Computed values

## Ca2Pd9Bi (P4/mmm), point defect Va(Ca)^0, 24-atom supercell
DFT-PBEsol results
electronic density of states near the Fermi level (within about 0.4 eV): 0.782 states/eV per atom

## Ba2Au4ZnGe3 (P-4m2), point defect Zn(Au)^0 (site 2 of 3), 30-atom supercell
DFT-HSE06 results
electronic density of states near the Fermi level (within about 0.4 eV): 0.341 states/eV per atom

## Zr2PdNi3In2 (P-4m2), point defect Y(Zr), substituted fraction x = 1/8
DFT-PBEsol results
electronic density of states near the Fermi level (within about 0.4 eV): 0.690 states/eV per atom

## Sn4AsTe7 (P-3m1), point defect P(Te) (site 4 of 4), substituted fraction x = 1/21
rVV10 results
electronic density of states near the Fermi level (within about 0.4 eV): 0.523 states/eV per atom

## ZrNb2N3 (P-6m2), point defect C(N) (site 1 of 3), substituted fraction x = 1/24
DFT-HSE06 results
electronic density of states near the Fermi level (within about 0.4 eV): 0.227 states/eV per atom

## VRh3 (Pm-3m), point defect Fe(V), 25% Fe-doped
AM05 results
electronic density of states near the Fermi level (within about 0.4 eV): 0.843 states/eV per atom
electron spin polarization in an energy window around E_F: 6.85 %
total magnetization of the cell: 3.779 Bohr magnetons
largest on-site spin moment: 3.049 Bohr magnetons

## TaMo2S3Se3 (Cm), point defect Ta(Mo)^0 (next to 1 S and 5 Se), 27-atom supercell
DFT (LDA) results
electronic density of states near the Fermi level (within about 0.4 eV): 0.442 states/eV per atom

## L21 Co2FeAl, point defect Ga(Co), substituted fraction x = 1/16
r2SCAN+rVV10 results
electronic density of states near the Fermi level (within about 0.4 eV): 0.342 states/eV per atom
electron spin polarization in an energy window around E_F: 2.72 %
total magnetization of the cell: 40.65 Bohr magnetons
largest on-site spin moment: 2.995 Bohr magnetons

## SrPd2Bi (R-3m)
WC results
remark: doubtful
electronic density of states near the Fermi level (within about 0.4 eV): 0.473 states/eV per atom

## Mn4InCo7Si4 (Fd-3m), two widely spaced dopants
HSEsol results
electronic density of states near the Fermi level (within about 0.4 eV): 0.196 states/eV per atom
electron spin polarization in an energy window around E_F: 28.63 %
total magnetization of the cell: 46.21 Bohr magnetons
largest on-site spin moment: 3.710 Bohr magnetons

## SrCu2O3 (Cmmm), point defect F(O) (3-fold site), 5.56% F-doped
DFT-PBEsol results
electronic density of states near the Fermi level (within about 0.4 eV): 0.315 states/eV per atom

## Hf3MoC2Si2 (P3m1)
HSE12 results
electronic density of states near the Fermi level (within about 0.4 eV): 0.225 states/eV per atom

## Sr2RuCoO6 (C2/m), neutral Co vacancy, 40-atom cell
WC results
electronic density of states near the Fermi level (within about 0.4 eV): 0.687 states/eV per atom
electron spin polarization in an energy window around E_F: 11.34 %
total magnetization of the cell: 14.54 Bohr magnetons
largest on-site spin moment: 2.518 Bohr magnetons

## La6CO5 (C2/m)
TM results
electronic density of states near the Fermi level (within about 0.4 eV): 0.368 states/eV per atom

## ScTi2Al4 (I4/mmm)
AM05 results
electronic density of states near the Fermi level (within about 0.4 eV): 0.912 states/eV per atom

## Ag4Si (Cc), point defect Al(Si), substituted fraction x = 1/6
DFT-HSE06 results
electronic density of states near the Fermi level (within about 0.4 eV): 0.198 states/eV per atom

## VW2CN2 (P-6m2), point defect Zr(W), substituted fraction x = 1/8
DFT-r2SCAN results
electronic density of states near the Fermi level (within about 0.4 eV): 0.214 states/eV per atom

## Pd15AuIn4 (P4/mmm), neutral In vacancy (site 1 of 2), 40-atom cell
r2SCAN+rVV10 results
electronic density of states near the Fermi level (within about 0.4 eV): 0.831 states/eV per atom

## YAuAl (Pnma), point defect Pt(Au), substituted fraction x = 1/8
r2SCAN+SOC results
electronic density of states near the Fermi level (within about 0.4 eV): 0.489 states/eV per atom

## WNi4 (I4/m), point defect Mo(W), 16.7% Mo-doped
DFT-PBEsol results
electronic density of states near the Fermi level (within about 0.4 eV): 1.019 states/eV per atom

## Ta3Si5C8 (Pm), point defect In(Si) (site 3 of 5), substituted fraction x = 1/10
DFT-r2SCAN results
electronic density of states near the Fermi level (within about 0.4 eV): 0.330 states/eV per atom

## La4GaSn3 (Pmm2), point defect Si(Ga), substituted fraction x = 1/4
HISS results
electronic density of states near the Fermi level (within about 0.4 eV): 0.617 states/eV per atom

## TaNb3S8 (Immm)
DFT-HSE06 results
electronic density of states near the Fermi level (within about 0.4 eV): 0.403 states/eV per atom

## Ca3Pd2As4 (C2/m), point defect Ca(Pd)^0, 36-atom supercell
r2SCAN+SOC results
electronic density of states near the Fermi level (within about 0.4 eV): 0.256 states/eV per atom

## Ba3Zr2TaO9 (P-3m1), point defect F(O) (next to 2 Zr), substituted fraction x = 1/18
DFT-HSE06 results
electronic density of states near the Fermi level (within about 0.4 eV): 0.201 states/eV per atom

## TiNb2Cu (P4mm), Mo substituting for Ti, 1 in 8
DFT (LDA) results
electronic density of states near the Fermi level (within about 0.4 eV): 1.020 states/eV per atom

## HfTiCu (P4/mmm), Ta substituting for Hf, 1 in 8
DFT-HSE06 results
electronic density of states near the Fermi level (within about 0.4 eV): 0.463 states/eV per atom

## Mg2MnIr5B2 (P4/mbm), Ru substituting for Ir (4-fold site), 1 in 20
DFT-HSE06 results
remark: not the ground state
electronic density of states near the Fermi level (within about 0.4 eV): 0.252 states/eV per atom
electron spin polarization in an energy window around E_F: 5.74 %
total magnetization of the cell: 16.07 Bohr magnetons
largest on-site spin moment: 4.036 Bohr magnetons

## AuAl (P-31m), point defect Sn(Al), substituted fraction x = 1/18
DFT-PBEsol results
electronic density of states near the Fermi level (within about 0.4 eV): 0.207 states/eV per atom

## In4Ga3AlSe8 (P-42m), point defect Va(In)^0, 32-atom supercell
DFT-PBEsol results
remark: doubtful: a reported test of magnetic order or of stability may not show what is said of it
electronic density of states near the Fermi level (within about 0.4 eV): 0.216 states/eV per atom

## Ti3CrN4 (Pmmm), point defect Va(Ti)^0 (site 2 of 2), 32-atom supercell
DFT-r2SCAN results
electronic density of states near the Fermi level (within about 0.4 eV): 0.356 states/eV per atom
electron spin polarization in an energy window around E_F: -8.98 %
total magnetization of the cell: 9.41 Bohr magnetons
largest on-site spin moment: 2.349 Bohr magnetons

## Ti4MnSe8 (R-3m), point defect Pb(Ti) (site 2 of 2), substituted fraction x = 1/16
DFT-r2SCAN results
electronic density of states near the Fermi level (within about 0.4 eV): 0.341 states/eV per atom
largest on-site spin moment: 4.489 Bohr magnetons